Within LAK on r2SCAN geometries, an O atom (neighbours Ga at 1.83 Å (which has 3 O), In at 2.13 Å (5 O), In at 2.13 Å (6 O); 2.98 Å from the defect) at an O vacancy with one H 3.9 Å away (charge 0; as H on metal; the missing O was bonded to 1 In and 2 Ga; the metals nearest to the vacant site are Ga at 1.4 Å, In at 2.2 Å, In at 2.5 Å, In at 2.6 Å and In at 3.6 Å) in amorphous In-Ga oxide (In:Ga = 3:1) (remark: not checked against measurements; a learned potential made the glass; this form is never the stable one in HSE06) is found to have a ¹⁷O isotropic hyperfine coupling constant of -41.2 MHz, a ¹⁷O hyperfine principal value (smallest in magnitude) of -29.6 MHz, an intermediate-magnitude principal value of the ¹⁷O hyperfine tensor of -30.3 MHz and a ¹⁷O hyperfine principal value (largest in magnitude) of -63.5 MHz.

An O atom (neighbours Ga at 1.87 Å (which has 4 O), Ga at 2.02 Å (3 O), In at 2.10 Å (5 O), In at 2.34 Å (6 O); 2.65 Å from the defect) at an O vacancy holding two H (charge 0; as two H on metals; the missing O was bonded to 2 Ga; nearest metals Ga at 1.7 Å, Ga at 1.9 Å, Ga at 2.6 Å, In at 3.4 Å and In at 3.5 Å) in amorphous ternary oxide containing indium and gallium in a mole ratio of 1 to 2 was studied in LAK on r2SCAN geometries (remark: such values missed their lab check; a learned potential made the glass; includes a lasting rearrangement of the glass), where its C_Q(¹⁷O) equals 2.97 MHz and its quadrupolar asymmetry equals 0.67.

Vanadium at an interstitial site in tungsten monocarbide (WC) (P-6m2, hexagonal) was studied in r²SCAN, where its net Bader charge of vanadium equals 0.67 e, its atomic magnetic moment of vanadium equals 0 Bohr magnetons, its relaxation volume ΔV_rel equals 14.8 Å³, its nearest V–C separation equals 2.03 Å and its nearest V–W separation equals 2.27 Å.

substitutional F at the O site in a-InGaZnO with In:Ga:Zn = 4:1:1 (O site with O–In bonds of 2.08, 2.12 and 2.13 Å before defect formation, εF at the CBM, μ = ½E(F2) and ½E(O2)) was studied in HISS (remark: a learned potential made the glass; not checked against measurements; one site in one model; includes a lasting rearrangement of the glass), where its energy required to form the defect in charge state +1 equals -1.12 eV.

The reaction O-H* + Zr(MeCp)2Me(OMe) → O-Zr(MeCp)2(OMe)* + CH4 (first ligand exchange) on monoclinic ZrO2(-111) bearing 4.5 bridging OH per nm² (hydroxylated) (slab area 1.33 nm² per cell) was studied in RPBE//r2SCAN+rVV10 (remark: not checked against measurements), where its reaction energy from separated reactants to separated products equals -0.67 eV, its reaction energy at the best site found, after byproduct desorption and relative to the separated reactants equals -0.99 eV, its reaction energy ΔEr before product desorption, referenced to the separated reactants equals -0.45 eV and its energy change on desorption of the product molecule (adsorbed → gas) equals -0.23 eV.

Within a mean-field microkinetic model on optB88-vdW//rev-vdW-DF2 (worse than guessing on published processes), Ru grown on Ru(10-11) by thermal ALD from alternating Ru(C6H6)(chd) and N2H4 pulses (doses: 10 Pa for 2 s then 100 Pa for 10 s, with 5 s purges, chd: 1,3-cyclohexadiene) (remark: this model missed its lab check; the model has no sink for the precursor's carbon, so any that stays limits growth; self-limited growth) is found to have a net Ru GPC at 400 °C of 0.89 atoms/nm².

the reaction Al(C2H5)Br2* → AlBr2* + C2H5* on Al-terminated D0₂₃-ZrAl3(110) was studied in r2SCAN+rVV10//rev-vdW-DF2 (remark: this method puts whole depositions too far uphill), where its ΔE of reaction with adsorbates at infinite separation equals 0.29 eV.

a free-standing (101) film of 6 cation layers cut from anatase (I41/amd) TiO2 (2×1 cell, bare, doped with 1 Sr for Ti and 1 O vacancy per 39 Å² cell, dopants in the middle layers) was studied in r2SCAN+rVV10 (remark: not checked against measurements), where its mean Δ bond vector, doped vs undoped, cation layer 1 from the surface, symmetrized over both faces equals 0.03 Å, its mean Δ bond vector, doped vs undoped, cation layer 2 from the surface, symmetrized over both faces equals 0.09 Å and its mean Δ bond vector, doped vs undoped, cation layer 3 from the surface, symmetrized over both faces equals 0.54 Å.

Within HSE06, the (Sc_Ga–Vac_Ga) defect complex in hexagonal gallium mononitride (charge -2, spin 1/2, about C1 symmetry, nucleus: N with 3 Ga at 1.92 to 1.93 Å, with the most spin) is found to have a nitrogen-14 hyperfine interaction tensor eigenvalue closest to zero of -0.73 MHz, a ¹⁴N A-tensor eigenvalue of intermediate magnitude of -0.80 MHz, a largest-magnitude principal value of the ¹⁴N hyperfine tensor of 116 MHz and a core-polarization correction to the ¹⁴N Fermi-contact hyperfine coupling of -39.6 MHz.

Within RPBE, an isolated Pt adatom on Pt(111) biaxially stretched by 1.5% (remark: not checked against measurements) is found to have an Ed (hopping, easiest direction) of 0.351 eV.

The reaction Mg(CH3CN)* + 2 F* → Mg vacancy + MgF2(CH3CN)(g) at a top Mg atom (originally bonded to 5 F) on (110) MgF2 surface (1.58 nm^2 surface supercell) was studied in HSE06-D3(BJ)//r2SCAN+rVV10 (remark: not checked against measurements), where its desorption energy of the etching product equals 6.10 eV.

Al on Si's site next to Ti on Hf's site in HfSiO4 (I41/amd) (in its lowest form at each charge) was studied in HSE06 (remark: the supercell may bias an open shell's anisotropy; not checked against measurements), where its biaxial strain coefficient of the formation energy, (001) plane, tensile strain positive, charge state q = 0 equals 106 meV/%, its strain sensitivity of the defect formation energy under [100] uniaxial tensile stress, signed minimum over orientations (q = 0) equals 18 meV/% and its dE_f/dε for uniaxial stress ∥ [100] (ε > 0 in tension, q = 0, max. over orientations) equals 83 meV/%.